Within GGA-PBE, Ag3Li3Sn2 in Pmm2 is found to have a theoretical density of 6.576 g/cc, a ⟨dNN⟩ of 2.886 angstrom, a cell length a of 4.772 angstrom, a unit-cell edge length b of 6.120 angstrom, a lattice parameter c of 5.030 angstrom and a ⟨dNN⟩ (Li site, 10-fold coordination) of 2.935 angstrom.

Nb2O10PTa in Pm was studied in r²SCAN, where its theoretical density equals 5.064 g/cc, its ⟨dNN⟩ equals 1.756 angstrom, its cell length a equals 4.034 angstrom, its unit-cell edge length b equals 3.753 angstrom, its lattice parameter c equals 12.08 angstrom and its ∠(a, c) of the conventional cell equals 90.65 degrees.